Simulation summary

Calculations on a regular Si-Si bond near the interface of SiO₂ on relaxed Si₀.₅Ge₀.₅(001) (0.7 Å into the Si0.5Ge0.5 from interface 2, total charge 0, reaction: Si-Si + HF → Si-F + H-Si) with r2SCAN+rVV10 (remark: one path at one site in one model; not checked against measurements) yield an initial-state energy relative to the isolated neutral site and gas-phase HF of -0.18 eV, an E_TS relative to neutral site + HF(g) of 1.32 eV and an energy of the final state with respect to the neutral site plus free HF of -0.39 eV.